| Crystal | Space group | Case | Theory | Remark | Result |
|---|---|---|---|---|---|
| amorphous In-Ga-Zn-O (In:Ga:Zn = 4:2:3) | - | Zn atom (neighbours O at 1.93, 1.97, 2.05 and 2.05 Å; nearest metal Ga at 3.16 Å; 2.48 Å from the defect) at interstitial H (charge +1; as a hydroxyl; nearest metals Zn at 2.4 Å, Zn at 2.5 Å, Zn at 2.6 Å, In at 2.8 Å and In at 3.6 Å) | HSE06 on r2SCAN geometries | such values missed their lab check; a learned potential made the glass; includes a lasting rearrangement of the glass | zinc-67 quadrupolar coupling C_Q -11.0 MHz; electric field gradient asymmetry parameter 0.77 |
| CuAu-ordered Ga0.5Al0.5As | P-4m2 | C in an interstitial position, an ordered alloy, with the pure elements as reservoirs | r2SCAN with HSE06 band edges | a lower state may be missing; not checked against measurements | formation energy with the Fermi level at midgap 4.37 eV; stable charge state q at midgap E_F 0.00 e |